Simulation summary

compound	system	functional	remark	result
HO2⁻-induced Si–Ge scission in SiH2(GeH3)-GeH3 (a cluster mimicking SiGe) in aqueous medium via a pathway that preserves the reagent's O–O bond	associative pathway, 3 additional explicit waters, etchant concentration 1 mol/L	ωB97M-V/C-PCM//B3LYP-D4	this method missed its lab check; the change with temperature is unreliable; ωB97M-V's barriers for Ge and SiGe are far above those from measured etch rates	decadic logarithm of the Eyring–Polanyi rate per bond in s⁻¹ at 80 °C with etchant at 1 mol dm⁻³ 7.3
Al-O cleavage by HF(aq) in a model of Al silicate (cluster: [Al(OH)3-OSi(OH)3]⁻)	extra explicit waters: 3, etchant: 1 M, path: new group binds to the metal first	LC-ωPBE-D3(BJ)/SMD//B3LYP-D4	this method missed its lab check; the change with temperature is unreliable; the metal has fewer neighbors than in many solids, so may react far more easily than its film; the metal may hold too few waters; ωB97M-V's barriers on metals are below measured ones; forms with a further bridge, which can be much lower, were left out	decadic logarithm of the Eyring–Polanyi rate per bond in s⁻¹ at 80 °C with etchant at 1 mol dm⁻³ 3.0
H3O⁺-mediated Ga–As bond hydrolysis in Ga(OH)2(H2O)–AsH2 (GaAs cluster model) in aqueous solution	1 further explicit water, etchant at 1 mol/L, hydrolysis	r²SCAN-D4/SMD//B3LYP-D4	this method missed its lab check; the change with temperature is unreliable; the metal has fewer neighbors than in many solids, so may react far more easily than its film; the metal may hold too few waters; with so few waters the separated reactants lie too high, so the etchant seems too reactive; ωB97M-V's barriers on metals are below measured ones	decadic logarithm of the Eyring–Polanyi rate per bond in s⁻¹ at 80 °C with etchant at 1 mol dm⁻³ 3.9; decadic logarithm of the Eyring–Polanyi rate per bond in s⁻¹ at 160 °C with etchant at 1 mol dm⁻³ 5.7
H3PO4-assisted hydrolysis of the Si–N bond in the silicon oxynitride cluster model Si(OSiH3)2(OH)-NHSiH3 in aqueous solution	associative pathway, 3 additional explicit waters, etchant concentration 1 mol/L	LC-ωPBE-D3(BJ)/SMD//B3LYP-D4	this method missed its lab check; the change with temperature is unreliable; ωB97M-V's Si-N barriers are far below those from measured etch rates	decadic logarithm of the Eyring–Polanyi rate per bond in s⁻¹ at 80 °C with etchant at 1 mol dm⁻³ 2.7; decadic logarithm of the Eyring–Polanyi rate per bond in s⁻¹ at 160 °C with etchant at 1 mol dm⁻³ 2.6
splitting of the germanium model compound Ge(OH)3-GeH3 at the Ge-Ge bond by the OH⁻ anion in water	associative pathway, 3 additional explicit waters, etchant concentration 1 mol/L	ωB97M-V/C-PCM//B3LYP-D4	this method missed its lab check; the change with temperature is unreliable; ωB97M-V's barriers for Ge and SiGe are far above those from measured etch rates	decadic logarithm of the Eyring–Polanyi rate per bond in s⁻¹ at 80 °C with etchant at 1 mol dm⁻³ 2.3
aqueous oxidation of the Si-Si bond of Si(SiH3)(NH2)(OH)-SiH3 (a cluster model of silicon with nitrogen) by peracetic acid	microsolvated by 3 additional H2O, c(etchant) = 1 mol/L, oxidation in multiple steps	PBE0-D3(BJ)/SMD//B3LYP-D4	this method missed its lab check; the change with temperature is unreliable	decadic logarithm of the Eyring–Polanyi rate per bond in s⁻¹ at 80 °C with etchant at 1 mol dm⁻³ 5.1
aqueous SiCl2(OH)-Cl + HF reaction (Si-Cl cleavage)	associative pathway, 3 additional explicit waters, etchant concentration 1 mol/L	PBE0-D3(BJ)/SMD//B3LYP-D4	this method missed its lab check; the change with temperature is unreliable	decadic logarithm of the Eyring–Polanyi rate per bond in s⁻¹ at 80 °C with etchant at 1 mol dm⁻³ 4.2
the aqueous cleavage of the In-N bond of InCl2(H2O)-NH2 (a cluster model of InN) by HF	3 further explicit waters, etchant at 1 mol/L, a path on which the metal first binds the new group	LC-ωPBE-D3(BJ)/SMD//B3LYP-D4	this method missed its lab check; the change with temperature is unreliable; the metal has fewer neighbors than in many solids, so may react far more easily than its film; the metal may hold too few waters; ωB97M-V's barriers on metals are below measured ones	decadic logarithm of the Eyring–Polanyi rate per bond in s⁻¹ at 80 °C with etchant at 1 mol dm⁻³ 3.6
hydrolytic Si–N scission by the acid H3O⁺(aq) in a Si(OH)3-NHSi(OH)3 cluster representing silicon nitride	associative pathway, 3 additional explicit waters, etchant concentration 1 mol/L	ωB97M-V/C-PCM//B3LYP-D4	this method missed its lab check; the change with temperature is unreliable; ωB97M-V's Si-N barriers are far below those from measured etch rates	decadic logarithm of the Eyring–Polanyi rate per bond in s⁻¹ at 80 °C with etchant at 1 mol dm⁻³ 6.4; decadic logarithm of the Eyring–Polanyi rate per bond in s⁻¹ at 160 °C with etchant at 1 mol dm⁻³ 5.5
the aqueous cleavage of the Sb-O bond of Sb(OH)2-OSb(OH)2 (a cluster model of the native oxide of a III-V compound of Sb) by HF with H3O⁺	3 further explicit waters, etchant at 1 mol/L, its parts already together, associative path	LC-ωPBE-D3(BJ)/SMD//B3LYP-D4	this method missed its lab check; the change with temperature is unreliable; rough, as its top isn't a saddle	log10 of the pseudo-first-order Eyring rate constant per bond in s⁻¹ at 80 °C and 1 mol/L preassociated etchant 8.4
the aqueous oxidation of the Ge-Te bond of GeH2(OH)-TeGeH3 (a cluster model of GeTe) by H2O2	3 further explicit waters, etchant at 1 mol/L, multistep oxidation	PBE0-D3(BJ)/SMD//B3LYP-D4	this method missed its lab check; the change with temperature is unreliable; B3LYP-D4 and ωB97M-V disagree, so the saddle may be misplaced	decadic logarithm of the Eyring–Polanyi rate per bond in s⁻¹ at 80 °C with etchant at 1 mol dm⁻³ -2.4
breaking of the Si-N bond in a cluster model of SiCN, Si(OH)3-NHSi(CH3)3, on reaction with HF2⁻ in the aqueous phase	associative pathway, 3 additional explicit waters, etchant concentration 1 mol/L	PBE0-D3(BJ)/SMD//B3LYP-D4	this method missed its lab check; the change with temperature is unreliable; ωB97M-V's Si-N barriers are far below those from measured etch rates	decadic logarithm of the Eyring–Polanyi rate per bond in s⁻¹ at 80 °C with etchant at 1 mol dm⁻³ 3.9
the aqueous cleavage of the Si-C bond of Si(OH)3-CH=CH2 (a cluster model of a low-k film, as made or after a plasma) by HF	3 further explicit waters, etchant at 1 mol/L, associative path	DLPNO-CCSD(T)/CBS//B3LYP-D4 plus ωB97M-V/SMD solvation	this method missed its lab check; the change with temperature is unreliable	decadic logarithm of the Eyring–Polanyi rate per bond in s⁻¹ at 80 °C with etchant at 1 mol dm⁻³ -10.0
the aqueous cleavage of the Si-N bond of Si(OH)3-N(CH3)2 (a cluster model of SiCN) by HF2⁻	3 further explicit waters, etchant at 1 mol/L, associative path	ωB97M-V/C-PCM//B3LYP-D4	this method missed its lab check; the change with temperature is unreliable; ωB97M-V's Si-N barriers are far below those from measured etch rates	decadic logarithm of the Eyring–Polanyi rate per bond in s⁻¹ at 80 °C with etchant at 1 mol dm⁻³ 7.9
the aqueous cleavage of the Si-N bond of Si(OSiH3)2(OH)-NHSiH3 (a cluster model of silicon oxynitride) by F⁻	3 further explicit waters, etchant at 1 mol/L, associative path	LC-ωPBE-D3(BJ)/SMD//B3LYP-D4	this method missed its lab check; the change with temperature is unreliable; ωB97M-V's Si-N barriers are far below those from measured etch rates	decadic logarithm of the Eyring–Polanyi rate per bond in s⁻¹ at 80 °C with etchant at 1 mol dm⁻³ 0.4
aqueous-phase hydrolysis of the Si-O linkage by water in the Si(OH)F2-OSiH3 cluster representing SiO2	associative route in pure H₂O, 3 explicit waters in addition to the reactants	ωB97M-V/C-PCM//B3LYP-D4	this method missed its lab check; the change with temperature is unreliable	log10 of the Eyring rate constant per bond (s⁻¹) in pure water at 80 °C 4.9; log10 of the Eyring rate constant per bond (s⁻¹) in pure water at 160 °C 4.8